Computed values

Compound & Symmetry & Case & Functional & Remark & Result \\
\hline
Ti4AlN2S & P-6m2 & on the lattice of Ti4AlC2S & rSCAN & - & average DOS within approximately ±0.2 eV of the Fermi level 0.526 states/eV per atom \\
CoPdNi2 & R3m, #160 & - & rMS-RPBEl & - & net magnetization 0.91 μB/atom \\
B2CS & I-42d, #122 & - & MACE-MPA-0 (machine-learned potential) & - & elastic stiffness constant C44 162.6 GPa; Poisson's ratio (Voigt–Reuss–Hill average) 0.246; longitudinal acoustic velocity (polycrystalline average) 11.14 km/s; aggregate shear-wave velocity VS 6.463 km/s; ΘD (elastic) 1017 K \\
WMoSe2S2 & P1, #1 & - & LDA & doubtful: it includes the strain energy of another functional's geometry & energy relative to the composition-weighted average of WMoSe4 and WMoS4 in their Cm forms -1.891 meV per atom \\
In2AlBi3 & Cm, #8 & same cell size and shape as In2AlSb3 & PET-OMAD-S (machine-learned potential) & - & min. optical phonon freq. at Γ (imag. as negative) 26.93 1/cm \\
Ba2Ca3Ge & R-3m, #166 & - & AM05 & - & formation energy from the elements -0.10 eV atom⁻¹ \\
Zn4S2SeTe & P4mm, #99 & - & PET-MAD-S 1.6 (machine-learned potential) & - & volume per atom 19.9 Å^3/atom \\
RuRhPt4Al6 & I4/mmm & - & vdW-DF3-opt1 & - & average DOS within approximately ±0.4 eV of the Fermi level 0.280 states/eV per atom \\